Calculations on Ta1 Te3 (P21/m, monoclinic) with optB86b-vdW yield a density of 8.46 g/cc, a formation energy with respect to competing phases of 60 meV atom⁻¹ and a density of states at the Fermi energy of 0.32 per eV per atom.

With r²SCAN, we obtain for Ba2 O6 Tl1 V1 (Fm-3m, cubic) a density of 7.44 g/cc, a formation energy with respect to competing phases of 148 meV atom⁻¹ and a cohesive energy per atom of 5.19 eV/atom.

With PBEsol, Reuss's bound at 300 K, we obtain for TaPtSi (Pnma) a bulk modulus in the Reuss approximation at 300 K calculated with the PBEsol functional of 233.6 GPa.

Calculations on Lu2 S1 (P-3m1, trigonal) with r²SCAN yield a density of 8.99 g/cc, a cohesive energy per atom of 5.25 eV/atom and a density of states at the Fermi energy of 0.806 per eV per atom.

With r2SCAN+rVV10 with independent particles and HSE06's gap, we obtain for In2SnI4 (Cmmm) an independent-particle electronic dielectric constant of 6.52, a polarization-dependent absorption edge shift of 0.50 eV, a maximum theoretical power conversion efficiency (PCE) of a solar absorber layer 30 nm thick of 4.3 % and an absorption coefficient at 589 nm of 1.63 per μm.

With r2SCAN+rVV10, we obtain for O7 Ta3 (I-4m2, tetragonal) an E_f of -3.00 eV/atom.

With PBEsol, we obtain for Al1 Mg2 (P-62m, hexagonal) an E_f of 0.01 eV/atom.

Calculations on Cs1 F1 O3 W1 (Cm, monoclinic) with r²SCAN yield a r2SCAN high-frequency relative permittivity of 3.67.